DFT results

Compound; Symmetry; System; Method; Remark; Result
Cs2In2As2O(1 1 0) surface; No. 12; t_film = 12.1 Å; HSE06; -; E_vac − E_VBM 3.63 eV
Co3PdNi(11-20) surface; No. 160; t_film = 5.1 Å; r2SCAN; -; magnetic moment 1.35 μB/atom
Pt7Cu5; No. 99; Ag_Cu center (site 3 of 5), 20% Ag substitution; OFR2; -; mean density of states in a window of roughly ±0.4 eV centred on EF 0.981 states/eV per atom
Li4ZnN2; R-3m; (11-20) surface, 3.6 Å film; PET-OMAD-S+D3(BJ) (machine-learned potential); -; surface formation energy 1.19 J m-2
Cs2AgAuCl4F2; No. 69; -; r2SCAN; doubtful: the cell and its end members may not have kept one structure; formation energy referenced to the I4/mmm phases of Cs2AgAuF6 and Cs2AgAuCl6 27.22 meV atom⁻¹
FeCo2Pt; I-4m2; (100) surface, 5.4 Å film; HISS; -; WF 4.32 eV
Ta5Mo; Cmmm; -; HSE06; doubtful: it includes the strain energy of another functional's geometry; formation energy from the elements -0.08 eV/atom
SnZnSSe; No. 156; two-dimensional crystal, 1-layer; r2SCAN+rVV10; doubtful; E_vac − E_VBM 5.82 eV
Ti2RuSi2; -; thin film exposing the (100) face, roughly 9 angstroms thick, using the ordered phase's crystallographic axes, outermost titanium atoms replaced by tantalum; rev-vdW-DF2; -; WF 4.60 eV
V2W3C2N3; P3m1; B substituting for N (next to 6 W), 1 in 12; PBEsol+DMFT; -; "maximum PM-phase persistent d-shell moment 0.108 μB; maximum short-time (τ = 0) d-shell moment 1.716 μB"
Mg2Nb2O7; C2/m; (010) surface, 8.7 Å film; r2SCAN; -; E_vac − E_CBM 3.16 eV
Ta6VFe(1 0 0) surface; No. 139; t_film = 6.7 Å; GAM; doubtful: it includes the strain energy of another functional's geometry; surface formation energy 3.14 J m-2
Ti4NiAl7(0 0 1) surface; No. 71; t_film = 12.0 Å; PBEsol; -; surface formation energy 1.87 J m-2
RuIr3Co3; No. 176; neutral V_Co center, 28-atom supercell; HSE06; -; "mean density of states in a window of roughly ±0.4 eV centred on EF 0.477 states/eV per atom; spin polarization P close to the Fermi level 7.63 %; total magnetization of the cell 35 μB; largest atomic spin magnetic moment 2.298 μB"
BeCd3S4(1 0 0) surface; No. 121; t_film = 14.0 Å; HSEsol; -; calculated electronic band gap 1.60 eV
TaRh2Ni; P4/mmm; neutral Rh-on-Ta antisite, 32-atom cell; r2SCAN+rVV10; -; "mean density of states in a window of roughly ±0.4 eV centred on EF 0.604 states/eV per atom; spin polarization P close to the Fermi level -35.98 %; total magnetization of the cell 8.982 μB; largest atomic spin magnetic moment 1.298 μB"